BaSrCa2Au4 in R-3m | r²SCAN | reflectance dip wavelength: 490 nm | dip reflectivity R_dip: 25 %